MgInAlO4 (R3m), +2.4% uniaxial strain along [0001], other dimensions held / SevenNet-l3i5 (machine-learned potential) / strain energy: 4.957 meV atom⁻¹ / uniaxial stress (+ tensile, − compressive): 5.661 GPa